First-principles data

monoclinic HfO$_{2}$($\bar{1}$11), bare before 0.8 nm⁻² of HBr was added, recoil ejection of OH from the surface, individual trajectory after a 7.527 eV surface-normal kick toward the vacuum on OH as a whole, linked to the slab by 2 O–Hf bonds, its O located 1.11 Å below the uppermost atom, 1.31 nm² cell at 0 K; r2SCAN molecular dynamics; restoring force on the OH group at t = 69.89 fs: 0.37 eV/Å
(0001)-oriented LaF$_{3}$ surface, ligand transfer F* + B(OCH3)3 → OCH3* + BF(OCH3)2, which hands OCH3 to a top La atom (originally bonded to 9 F), 1.33 nm² supercell; HSE06-D3(BJ)//r2SCAN+rVV10 (remark: not checked against measurements; other bonds change too); ΔE$_{r}$ from isolated reactants to desorbed products: 0.36 eV; E$_{des}$ of the gaseous product: 1.20 eV
shorted FeCAP made of (001)-oriented Pca21 Hf$_{0.5}$Zr$_{0.5}$O$_{2}$ and (111)-oriented, titanium-terminated TiN electrodes, 8 cation planes thick, ordered alloy, rock-salt TiN strained to fit the film, abrupt single-domain model, polarization counted from cubic fluorite, with W in place of the metal of the electrode's first plane at its top interface, polarized away from the top interface, planes counted from the interface that the polarization points away from; r2SCAN+rVV10 (remark: not checked against measurements; the film became distorted at an interface); out-of-plane polar displacement of cations relative to anions in cation layer 2: 0.24 Å; out-of-plane polar displacement of cations relative to anions in cation layer 3: 0.24 Å; out-of-plane polar displacement of cations relative to anions in cation layer 4: 0.25 Å; out-of-plane polar displacement of cations relative to anions in cation layer 5: 0.24 Å; out-of-plane polar displacement of cations relative to anions in cation layer 6: 0.24 Å; out-of-plane polar displacement of cations relative to anions in cation layer 7: 0.16 Å
NbSi2 (P6222), Pt migration by the vacancy mechanism, on Nb's site, paired with a vacancy of Nb; RPBE on r2SCAN geometries (remark: not checked against measurements); impurity–vacancy binding energy (positive if attractive): 0.36 eV
Al$_{3}$Hf (I4/mmm, #139), substrate-free layer, 1.41 nm thick, parallel to the (112) plane, D0_22 structure, 6 atomic layers thick; r²SCAN; geometry-optimised interlayer separation (layers 1 and 2 from the top): 2.324 Å; geometry-optimised interlayer separation (layers 2 and 3 from the top): 2.349 Å; geometry-optimised interlayer separation (layers 3 and 4 from the top): 2.348 Å
MgO (Fm$\bar{3}$m, #225), palladium atom occupying a magnesium lattice site, charge -1, spin 1/2, about D4h symmetry, nucleus: Pd with 6 O at 2.24 to 2.38 Å, part of the defect and with the most spin; PBEsol on HSE06 geometries; site spin magnetisation (Voronoi-cell integration): 0.704 electrons
antiferrodistortive SrTiO$_{3}$, manganese atom occupying a titanium lattice site, charge -2, spin 5/2, about Ci symmetry, nucleus: Ti with 6 O at 1.81 to 2.03 Å, 3.88 Å from the atom with the most spin, mean of 4 alike; PBEsol on HSE06 geometries (remark: hardly checked against measurements for such a metal; some of the distortion may be the host's own); isotropic part of the ⁴⁷Ti hyperfine tensor: -0.08 MHz; axial component of the ⁴⁷Ti hyperfine tensor, (A∥ − a$_{iso}$)/2: -0.21 MHz
regular bond between Si and O near the interface of HfO$_{2}$/SiO$_{2}$/Si(110), 1.0 Å into the amorphous SiO2 from interface 1, the upper (110) face of Si against SiO2, total charge 0, reaction: among the atoms of Si-O + H2, a step that breaks H-H and forms O-H and Si-H; r2SCAN+rVV10 (remark: one path at one site in one model; may include a change elsewhere in the stack; not checked against measurements); E$_{FS}$ relative to neutral site + H$_{2}$(g): 1.73 eV
the gas-phase silylation RhCl(PF3)2 + SiH2Cl2 → Rh(SiHCl2)(PF3)2 + HCl; ωB97M-V//ωB97X-D3(BJ) (remark: not checked against measurements; an atom bridges the metal and another atom in the product); ΔH$_{r}$(T = 298 K): 1.0 kJ mol⁻¹; Gibbs free energy change for the reaction at 100 °C and 1 bar: 8.8 kJ mol⁻¹; Gibbs free energy change for the reaction at 200 °C and 1 bar: 11.4 kJ mol⁻¹; Gibbs free energy change for the reaction at 300 °C and 1 bar: 13.9 kJ mol⁻¹; Gibbs free energy change for the reaction at 400 °C and 1 bar: 16.3 kJ mol⁻¹
non-crystalline Ru$_{45}$Si$_{30}$N$_{25}$, melt-quenched, frozen ions; PBEsol + Kubo-Greenwood (remark: the same calculation in r2SCAN missed its lab check on glasses; the true value may be far higher, owing to localization; its elements have begun to separate, so it may depend on the cell's size; quenched so fast that a real film may be bonded otherwise; not fully relaxed; a learned potential made the glass); residual (temperature-independent) part of the resistivity: 299 μΩ cm
Ru(Me-amd)2(CO)2 adsorbed on Ru(0001) precovered with 12.6 Si per nm², 1.59 nm² cell, Me-amd: N,N'-dimethylacetamidinate; RPBE//rev-vdW-DF2 (remark: the same calculation in rev-vdW-DF2 missed its lab check on clean surfaces; the surface itself rearranges; an adsorbed state may be short-lived; the layer has a lower arrangement that the search missed; the search may have missed a lower arrangement of the layer; the clean surface was searched harder than the layer; it binds differently on the clean surface); change in adsorption energy relative to the clean surface (positive = weaker binding): 1.23 eV
elementary step C$_{2}$H$_{5}$* + O* → C$_{2}$H$_{4}$* + OH* on Ir(100); RPBE//rev-vdW-DF2 (remark: a lower path, on which other bonds change too, may exist); transition-state energy relative to the separately adsorbed reactants: 0.94 eV
interstitial Al at the Σ5 (210)[001] symmetric tilt grain boundary in rock-salt TiN, solute coverage of one atom per 0.80 nm²; RPBE (remark: not checked against measurements); solute-induced change in the work of separation per solute atom in the Rice-Wang model, lowest-energy site on either fracture surface (negative = embrittling): -1.01 eV
aq. reaction producing SiF(OH)$_{2}$(OCH$_{3}$) + H$_{2}$SO$_{4}$ from SiF(OH)$_{2}$(CH$_{3}$) + S(O)$_{2}$(OH)(OOH), 1 M undissociated species in pure water, implicit solvent only; r2SCAN-D4/SMD//B3LYP-D4 (remark: checked against only a few measurements); Gibbs free energy change for the reaction at 25 °C: -332.8 kJ mol⁻¹
pre-reaction complex of the gas-phase protolysis Hf(CH$_{3}$O)(OH)$_{3}$ + H$_{2}$O → Hf(OH)$_{4}$ + CH$_{3}$OH, S = 0; PBE0-D3(BJ)//ωB97X-D3(BJ) (remark: not checked against measurements); relative enthalpy at 298 K (vs. separated reactants): -47.0 kJ mol⁻¹
reaction TaCp2(NH)* → TaCp(NH)* + (Cp)* on N-terminated ε-TaN(10-11); r2SCAN+rVV10//rev-vdW-DF2 (remark: the same calculation in rev-vdW-DF2 missed its lab check; the barrier may be far too high, as the path may not begin at the reactant's lowest pose; an earlier saddle may be higher); activation energy from the adsorbed reactant: 0.77 eV
M-phase (P21/c) Hf$_{0.5}$Zr$_{0.5}$O$_{2}$ (001) film with 6 layers of metal ions and vacuum on both sides, alternate Hf and Zr planes, 2×1 cell, no passivation, 1 Ba for Hf and 1 V_O per 53 Å² of cell area, dopants in the innermost layers; one-shot HSE06 on r2SCAN+rVV10 orbitals and geometries (remark: not checked against measurements); doping energy per Ba atom, rock-salt BaO source and m-HfO$_{2}$ sink: 1.673 eV per Ba
P-4m2 phase of GaAlAs$_{2}$ with zinc substituted for 3.12% of its aluminum atoms (3.4×10²⁰ dopants per cm³), chemically ordered alloy, periodic neutral impurities, r2SCAN lattice of the undoped host, spin-orbit coupling neglected; r²SCAN (remark: not checked against measurements); E$_{VBM}$ − E$_{F}$ of the pure host at equal hole concentration with a homogeneous compensating background charge: 0.121 eV
MnCl2(10-14), reaction Mn* + 2 Cl* + CH3SH(g) → Mn vacancy + MnCl(SCH3)(g) + HCl(g) at a top Mn atom (originally bonded to 5 Cl), 1.58 nm² cell; ωB97M-V//r2SCAN+rVV10 (remark: r2SCAN+rVV10 missed its lab check on which materials etch); ΔE$_{rxn}$ per atom removed (overall reaction): 3.86 eV
clean Mo(110), C atom (bonded to 3 H and C; one of 3 alike) of intact adsorbed tBuOH, coverage = 0.89/nm2; r2SCAN ΔSCF on r2SCAN+rVV10 geometries (remark: not checked against measurements); core-level C 1s binding-energy shift (relative to C bonded to 3 H and C in gaseous tBuOH, after adding the adsorbate-free surface's work function): -0.91 eV; initial-state part of the C 1s shift (relative to C bonded to 3 H and C in gaseous tBuOH, after adding the adsorbate-free surface's work function): 1.65 eV; final-state (screening) part of the C 1s shift (relative to C bonded to 3 H and C in gaseous tBuOH, after adding the adsorbate-free surface's work function): -2.56 eV
a shorted capacitor of wurtzite Al0.67Sc0.33N (0001) between Ti-ended TiN(111) electrodes, 8 cation planes thick, ordered alloy with zigzag chains of the rarer cation, rock-salt TiN strained to fit the film, abrupt single-domain model, with W in place of the metal of the electrode's first plane at its top interface, polarized away from the top interface; r2SCAN+rVV10 (remark: not checked against measurements; the electrode is strained by up to 5.6%; an electrode reconstructed); shift of the top interface's electron barrier from the unmodified interface's: 0.00 eV
a shorted capacitor of polar (Pca21) HfO2 (001) between Ru(0001) electrodes, 8 cation planes thick, hcp Ru strained to fit the film, abrupt single-domain model, polarization counted from cubic fluorite, polarized from bottom to top, with one O moved from the film's outermost layer into the electrode at the bottom interface, one per 79 Å², neutral cell; LDA on r2SCAN+rVV10 geometries (remark: the same calculation in r2SCAN+rVV10 missed its lab check; the electrode is strained by up to 6.4%; the moved atom left the layer that it was put in); energy change on moving that oxygen atom into the electrode: 3.33 eV
clean Pt(111), ordered monolayer of the carboxylic acid C8H8O2 (R-COOH → RCOO* + ½ H2, R = benzyl), Γ = 4.28 molecules nm⁻², 2/cell; rev-vdW-DF2 (remark: not checked against measurements); energy of reaction per attached molecule starting from the unfunctionalised substrate and the gas (negative if downhill): -0.68 eV; area-normalised energy of reaction between the uncoated substrate and the vapour (negative when exothermic): -2.9 eV/nm²; Φ$_{bare}$: 5.98 eV
the gas-phase ligand exchange SnCl2 + Si(CH3)3(N(CH3)2) → Sn(N(CH3)2)Cl + SiCl(CH3)3; PBE0-D3(BJ)//ωB97X-D3(BJ) (remark: not checked against measurements); ΔH$_{r}$(T = 298 K): 13.9 kJ mol⁻¹